DFT results

- Al3Sc (Pm-3m), free-standing 2.36 nm thick (111) film, 10 atomic layers, 300 K, current along [10-1]: RPBE on rescaled r²SCAN geometries (remark: not checked against measurements) ballistic Landauer conductance per unit width at μ − EF = -0.2 eV 12.6 G₀/nm, ballistic Landauer conductance per unit width at μ − EF = -0.1 eV 11.8 G₀/nm, ballistic Landauer conductance per unit width at μ − EF = +0.1 eV 11.0 G₀/nm, ballistic Landauer conductance per unit width at μ − EF = +0.2 eV 10.4 G₀/nm
- Co (P63/mmc), free-standing 0.79 nm thick (0001) film, 4 atomic layers, 300 K, current along [11-20]: RPBE on rescaled PBEsol geometries (remark: not checked against measurements; a lower magnetic state may have been missed) ballistic Landauer conductance per unit width at μ − EF = -0.2 eV 11.4 G₀/nm, ballistic Landauer conductance per unit width at μ − EF = -0.1 eV 11.5 G₀/nm, ballistic Landauer conductance per unit width at μ − EF = +0.1 eV 12.6 G₀/nm, ballistic Landauer conductance per unit width at μ − EF = +0.2 eV 14.2 G₀/nm
- Ta (Im-3m), free-standing 3.04 nm thick (110) film, 13 atomic layers, 300 K, current along [001]: r²SCAN (remark: not checked against measurements; a lower magnetic state may have been missed) ballistic Landauer conductance per unit width at μ − EF = -0.2 eV 70.4 G₀/nm, ballistic Landauer conductance per unit width at μ − EF = -0.1 eV 67.4 G₀/nm, ballistic Landauer conductance per unit width at μ − EF = +0.1 eV 61.8 G₀/nm, ballistic Landauer conductance per unit width at μ − EF = +0.2 eV 57.7 G₀/nm
- molybdenum disilicide (I4/mmm), freestanding (101) thin film (t = 1.19 nm), atomic layers: 12, termination: Si on Mo (both faces), unrelaxed first interlayer spacing: 0.99 Å, temperature: 300 K, current direction: [010]: RPBE on rescaled r²SCAN geometries (remark: not checked against measurements) G_ball/W 7.49 G₀/nm, ballistic conductance normalised to cross-sectional area 0.486 ×10¹⁵ S/m², ballistic conductance per unit area normalised by its bulk value 4.35, σ/σ_bulk in the constant relaxation time approximation with τ = τ_bulk 2.69
- rhodium (Fm3̄m), freestanding (111) thin film (t = 1.76 nm), 8 atomic planes, ordered array of 8 H adatoms per nm² on the upper surface, at 300 K, current flow in the [101̄] direction: RPBE on rescaled r²SCAN geometries (remark: not checked against measurements; functionals differ widely on its moments) G_ball/W 37.5 G₀/nm, ballistic conductance normalised to cross-sectional area 1.63 ×10¹⁵ S/m², ballistic conductance per unit area normalised by its bulk value 0.722, σ/σ_bulk in the constant relaxation time approximation with τ = τ_bulk 0.522
- cobalt aluminide (Pm3̄m), freestanding (100) thin film (t = 2.96 nm), thickness 21 atomic layers, two Al-terminated surfaces, T = 300 K, I ∥ [010]: RPBE on rescaled PBEsol geometries (remark: not checked against measurements) G_ball/W 18.9 G₀/nm, ballistic conductance normalised to cross-sectional area 0.486 ×10¹⁵ S/m², ballistic conductance per unit area normalised by its bulk value 1.04, σ/σ_bulk in the constant relaxation time approximation with τ = τ_bulk 1.04, ratio of majority-spin to total ballistic conductance 64 %
- platinum (Fm3̄m), freestanding (111) thin film (t = 4.98 nm), conduction along [12̄1] at 300 K, 22 atomic planes thick: r²SCAN on rescaled PBEsol geometries (remark: not checked against measurements) ballistic Landauer conductance per unit width at μ − EF = -0.2 eV 116 G₀/nm, ballistic Landauer conductance per unit width at μ − EF = -0.1 eV 119 G₀/nm, ballistic Landauer conductance per unit width at μ − EF = +0.1 eV 94.2 G₀/nm, ballistic Landauer conductance per unit width at μ − EF = +0.2 eV 78.8 G₀/nm
- aluminum (Fm3̄m), freestanding (110) thin film (t = 2.96 nm), conduction along [001] at 300 K, 21 atomic planes thick: PBEsol on rescaled r²SCAN geometries (remark: not checked against measurements) G_ball/W 48.6 G₀/nm, ballistic conductance normalised to cross-sectional area 1.26 ×10¹⁵ S/m², ballistic conductance per unit area normalised by its bulk value 0.817, σ/σ_bulk in the constant relaxation time approximation with τ = τ_bulk 0.705